First-principles data

(101) face of alpha-cristobalite SiO₂ carrying 4.9 hydroxyls per square nanometre as single silanols, Cl atom (in CH4Cl2HfN; bonded to Hf; one of 2 alike) of the adsorbed product of the step O-HfCl3* + MeNH2 → O-HfCl2(NHMe)* + HCl (earlier: HfCl4 binds at O-H and loses Cl as HCl), coverage 0.61 per nm² / HSE06 ΔSCF on r²SCAN+rVV10 geometries (remark: its lab check passed, but had no case like this; the product may have lower forms) / Cl 2p3/2 BE (vs. E_vac of the adsorbate-free surface, one-point calibration to experiment): 204.74 eV
amorphous In-Ga-Zn oxide (In:Ga:Zn = 1:1:4), Zn atom (bonded to 4 O; 3.95 Å from the defect) at interstitial H (charge -1; as H on metal; nearest metals Zn at 1.7 Å, In at 1.9 Å, Zn at 2.5 Å, In at 2.9 Å and Zn at 3.2 Å) / r2SCAN meta-GGA (remark: such values missed their lab check; a learned potential made the glass; usually not the lowest form at this charge) / ⁶⁷Zn C_Q: 22.6 MHz / EFG asymmetry parameter η: 0.23
the reaction AlHI* → AlI* + H* on Al/Ni-terminated NiAl(110) / r²SCAN+rVV10//rev-vdW-DF2 (remark: this method puts whole depositions too far uphill) / reaction energy with each species adsorbed separately: -0.21 eV
amorphous Si3N4 with 4.3 NH2 and 4.3 NH per nm², reaction N-H* + Ru(EtCp)2 → N-Ru(EtCp)* + EtCpH (Ru(EtCp)2 = bis(ethylcyclopentadienyl)ruthenium), 1.16 nm² cell / r²SCAN+rVV10 (remark: this method missed its lab check on barriers; a higher saddle may lie on the way; a lower path may exist; crowded by its periodic images; its edge-sharing tetrahedra may be unusually reactive; one patch of a glass that a learned potential made; the slab has a lower form) / ΔE‡ (from the adsorbed state): 2.53 eV